Compound  Symmetry  System  Theory  Remark  Result
the reaction Si2Cl6* → SiCl2SiCl3* + Cl* on Si-terminated NbSi2(10-12) precovered with 3.3 N(CH3)2 per nm²  -  1.53 nm² cell  harmonic transition-state theory on rev-vdW-DF2  this method missed its lab check on clean surfaces' barriers; an adsorbed state may be short-lived; the layer rearranges into a higher form than its reference, and a lower one may exist; the search may have missed a lower arrangement of the layer; getting through the layer probably has a higher barrier; may be too fast, as any rise to the separated fragments isn't counted  log10 of the forward rate constant in s⁻¹ at 200 °C 11.5; log10 of the forward rate constant in s⁻¹ at 300 °C 11.6; log10 of the forward rate constant in s⁻¹ at 400 °C 11.7
hydrogen interstitial near the heterointerface of an amorphous Al2O3 film on amorphous Si3N4  -  on the a-Si3N4 side, 2.3 Å from interface 2, bonds: 1 N at charge +1, 1 Al and 1 Si at charge -1  HISS  one site in one model; its depth differs with its charge; the same calculation in HSE06 missed its lab check  defect level (+1/-1) above EV of a-Si3N4 2.44 eV
4H-silicon carbide  P63mc, No. 186  vanadium atom occupying a silicon lattice site next to a chlorine atom occupying a carbon lattice site, on the quasi-cubic site of C and the quasi-cubic site of Si, net spin 2 μB at charge +2 and 3 μB at charge +1  DD-r²SCAN  the spin is unsure  ΔQ in the one-dimensional configuration coordinate diagram (+2/+1) 1.58 amu^½ Å; largest shift in atomic position between the relaxed +2 and +1 charge states 0.27 Å
interstitial O near the interface of amorphous Al2O3 on amorphous InGaZn4O7  -  0.7 Å into the amorphous Al2O3 from interface 1, bonded to 1 Al + 3 Zn at charge +1, bonded to 1 Al + 1 Ga + 1 Zn at charge -2  r2SCAN meta-GGA  one site in one model; shallow levels aren't counted; the defect moves or rebonds away from this site; its depth differs with its charge  equilibrium trap charge state with EF at Ev of a-InGaZn4O7 1 e; q(EF = E_CBM), a-InGaZn4O7 -2 e
non-crystalline Ga-Zn oxide of metal composition Ga:Zn = 1:5  -  Zn atom (bonded to 4 O; 3.87 Å from the defect) at an O vacancy holding one H (charge +1; as H on metal; the missing O was bonded to 4 Zn; nearest metals Zn at 1.9 Å, Zn at 2.0 Å, Zn at 2.0 Å, Zn at 2.4 Å and Zn at 3.1 Å)  LAK on r²SCAN geometries  such values missed their lab check; a learned potential made the glass  ⁶⁷Zn NMR quadrupolar coupling parameter C_Q -14.0 MHz
beta-silicon nitride  -  titanium atom occupying a silicon lattice site next to a phosphorus atom occupying a silicon lattice site, charge +1, atom: Ti with 4 N at 1.86 to 1.94 Å, part of the defect  r²SCAN ΔSCF  such values missed their lab check, which had only other elements  Ti 2p XPS chemical shift vs. Ti on the Si site (q = 0) 0.62 eV; initial-state contribution to the Ti 2p core-level shift relative to substitutional Ti on the Si site in charge state 0 0.69 eV; core-hole screening contribution to the Ti 2p binding-energy shift with respect to substitutional Ti_Si with charge 0 -0.07 eV
first transition state in the aqueous cleavage of the Ge-Ge bond of Ge(OGeH3)2(GeH3)-GeH3 (a cluster model of germanium under its native oxide) by HF  -  3 further explicit waters, etchant at 1 mol/L, associative path; at this point: Ge-F forms and 2 H transfers  ωB97M-V/SMD//B3LYP-D4  -  Wiberg index of the scissile Ge–Ge bond to the leaving group 0.92; intrinsic atomic orbital (IAO) charge on the Ge center 0.92 e; q_IAO(leaving Ge) 0.25 e; WBI of the forming Ge–F bond 0.23
a-InGaZnO (In:Ga:Zn = 3:2:1)  -  O atom (bonded to 4 In; 3.95 Å from the defect) at an O vacancy holding one H (charge -1; as H on metal; the missing O was bonded to 2 In, 1 Ga and 1 Zn; nearest metals Ga at 2.1 Å, In at 2.1 Å, Zn at 2.5 Å, In at 2.5 Å and In at 3.6 Å)  HSE06 on r²SCAN geometries  such values missed their lab check; a learned potential made the glass; metals trap two of the electrons, and in HSE06 such forms are almost never as stable as charge +1; includes a lasting rearrangement of the glass  oxygen-17 quadrupolar coupling C_Q -2.37 MHz
decomposition of surface-bound CH3CH2I to surface-bound CH2CH2I and H on Ru(0001) with 4.9 coadsorbed I atoms per nm²  -  lateral cell area: 1.02 nm²  RPBE//rev-vdW-DF2  an adsorbed state may be short-lived  ETS − E(separately adsorbed products) 0.52 eV
hydroxylated wurtzite ZnO(10-10), with 3.0 terminal OH, 3.0 bridging OH and 3.0 H2O per nm²  -  etch step *Zn + *OH + HF(g) + HF(g) → *Zn-F + HF(g) + H2O(g) (HF turning OH into H2O, with a second HF as the proton's relay), 1.34 nm² slab model  HSE06-D3(BJ)//r²SCAN+rVV10  -  theoretical thin-slab energy gap before the reaction step, taking surface states into account 3.11 eV; vacuum-aligned HOMO level of the starting slab -6.80 eV; pre-reaction lowest unoccupied energy level of the slab with respect to vacuum -3.69 eV; theoretical thin-slab band gap including surface states after the reaction step and removal of any gaseous product 3.11 eV; highest occupied eigenvalue of the reacted slab, referenced to the vacuum level, with no gas-phase products present -7.08 eV; position of the slab's lowest empty electronic level after the step and loss of any gaseous product (vacuum level set to zero) -3.97 eV
gas-phase ligand-exchange reaction BHCl2 + AlH3 → BH2Cl + AlH2Cl  -  -  ωB97X-D3(BJ)  -  B–Cl bond distance (reacting bond, first reactant) 1.74 Å; BO_Mayer(B–Cl) of the reacting bond in reactant 1 1.32; B Hirshfeld charge (first reactant) 0.16 e; Al–H interatomic distance for the bond undergoing reaction in the second reactant 1.59 Å; Mayer bond order in reactant 2 of the Al–H bond involved in the reaction 0.95; Hirshfeld charge at the Al center of the second reactant 0.49 e
AbBcBbA BcCaCcB-stacked bilayer MoSi2N4 with parallel layer orientation  -  1 GPa out-of-plane compression, bottom-to-top site notation, anions capitalized  r²SCAN+rVV10  not checked against measurements  valence band maximum at the Γ point with respect to the top-surface vacuum level -5.274 eV; fraction of the VBM state localized on layer 1 from the bottom 93 %; fraction of the VBM state localized on layer 2 from the bottom 7 %; CBM energy at the K point referenced to the top-surface vacuum level -3.551 eV; projected weight of the lowest-energy conduction band state on layer 1 from the bottom 0.00 %; projected weight of the lowest-energy conduction band state on layer 2 from the bottom 100 %